First-principles data

Compound  Space group  Case  Method  Result  measured
t-hafnia  -  -1% (110) biaxial strain  GGA-PBEsol  lattice constant a 3.542 Å; lattice constant c 5.080 Å; density 10.97 g/cm³; mean distance to the nearest neighbour 2.058 Å; shortest distance from Hf to its first shell of neighbours 2.058 Å; longest distance from Hf to its first shell of neighbours 2.058 Å  unstrained HfO2 (phase not stated): density 10.2 g/cm³
La2CH2  I-4m2  -  SevenNet-l3i5+D3(BJ) (machine-learned potential)  formation energy -0.14 eV per atom  -